formula & system & method & remark & infrared intensity (per cell, field normal to the surface) [km/mol] \\
\hline
(101)-oriented alpha-cristobalite SiO$_2$ with 4.9 Q3 Si-OH surface sites per nm² & band of the Si-O stretch of OH bonded to Si (mixed with the bend of OH bonded to Si; motion of the slab's own bonds; the lower in wavenumber of 2 such; 2 modes per cell) at the reacting site after the step Hf-O-H* + HfCl4 → Hf-O-HfCl3* + HCl (earlier: HfCl4 binds at O-H and loses Cl as HCl, then H2O replaces the grafted group's Cl with OH, releasing HCl (three times)), supercell cross-section 1.6 nm² & r²SCAN+rVV10 & not checked against measurements; the product may have lower forms & 33 \\